Q: What does N12 give for a (11-20) film of PbSnTe2 (about 9 Å thick ({110} on the underlying cubic axes))?
A: The CBM depth below vacuum is 3.58 eV.

Q: What does HISS give for a Mo-for-Cr substitution in MoSi2-type Cr$_{2}$Al (25% Mo substitution)?
A: The electronic density of states near the Fermi level (within about 0.4 eV) is 0.402 states/eV per atom.

Task: estimate the r2SCAN result for Ga substituting for Au (13-fold site) in Ni3Au4 (I4/mmm) (1 in 20).
Answer: unit-cell edge length a 2.881 angstrom, lattice parameter c 24.38 angstrom, mean dopant-site bond length (CN = 13) 2.792 angstrom and relative variation of the volume per atom -0.704 %

Task: estimate the TM result for the (1 0 1) facet of monoclinic Ba$_{5}$Mg$_{4}$In$_{4}$ (C2/m) (14.1 Å slab).
Answer: work function Φ 2.52 eV

Q: What does HSEsol give for hexagonal Al$_{3}$AsSb$_{2}$ (P6$_{3}$mc)?
A: The calculated band-gap energy is 0.94 eV.

Q: What does PBEsol+D3(BJ) give for P substituting for O (site 1 of 3) in BiBO3 (P21/c) (1 in 24)?
A: The net spin magnetisation per cell is 1 μ_B and the largest local magnetic moment (spin contribution) is 0.646 μ_B.

Task: estimate the MACE-MPA-0+D3(BJ) (machine-learned potential) result for Sn substituting for In (site 2 of 3) in In5GaN6 (P2) (1 in 10).
Answer: ΔE$_{sub}$ 0.25 eV

Q: What does r²SCAN+SOC give for the (0001) facet of hexagonal CoAl$_{3}$ (P6$_{3}$/mmc) (3.7 Å slab)?
A: The calculated band-gap energy is 0.00 eV.